Calculated properties

compound; space group; theory; DOS at the Fermi level (SOC included) [per eV per atom]
V₂ReSi; Ama2; r²SCAN; 0.51
DyPdPb; P6̄2m; r²SCAN; 0.31